* α-cristobalite SiO2(101) with 4.9 Q³ silanols/nm², C atom (in a molecule with no bond to the surface; bonded to H and 2 C; one of 2 alike) of intact adsorbed Pd(acac)2, adsorbed at a surface density of 0.61 × 10¹⁴ per cm²: r²SCAN ΔSCF on r²SCAN+rVV10 geometries (remark: not checked against measurements) core-level C 1s binding-energy shift (relative to C bonded to H and 2 C in gaseous Pd(acac)2) 0.49 eV, initial-state part of the C 1s shift (relative to C bonded to H and 2 C in gaseous Pd(acac)2) 1.00 eV, final-state (screening) part of the C 1s shift (relative to C bonded to H and 2 C in gaseous Pd(acac)2) -0.51 eV